Q: What does HSE06 give for a neutral Se vacancy defect (site 2 of 2) in Cd2ZnS2Se in Cm (24 atoms/cell)?
A: The mean outward shift of the defect site's first shell of neighbours is -0.265 Å and the largest shift of a host atom is 0.626 Å.

Q: What does PBEsol give for WNi3Zn2(110) in P4/mmm (5.6-Å-thick slab)?
A: The work function is 4.63 eV.

Q: What does HSE06 give for a substitutional P impurity at the S site in Cs2TaSI5 in I4mm (1/4 substitution) (remark: doubtful: it includes the strain energy of another functional's geometry)?
A: The substitution energy is 2.87 eV.

Q: What does PBEsol give for Fe2CoPt7Ni4 in P4mm?
A: The density of states within about 0.4 eV of the Fermi level is 1.250 states/eV per atom, the spin polarisation near the Fermi level is -33.95 % and the largest spin moment on one atom is 2.873 μB.

Task: estimate the HSE06 result for a substitutional Ni impurity at the Zn site in SrZnGa in P63/mmc (1/8 substitution).
Answer: density of states within about 0.4 eV of the Fermi level 0.537 states/eV per atom

Task: estimate the LDA result for Sr3IrN3(0001) in P63/m (13.1-Å-thick slab).
Answer: electron affinity 2.27 eV

Task: estimate the optB88-vdW result for the (100) surface of TiNb3C2N2 in I4/mmm (6.6 Å film).
Answer: theoretical band gap 0.00 eV

Q: What does PBEsol give for HfCrAlC in P-6m2?
A: The density of states within about 0.4 eV of the Fermi level is 0.636 states/eV per atom, the spin polarisation near the Fermi level is 17.89 % and the largest spin moment on one atom is 1.161 μB.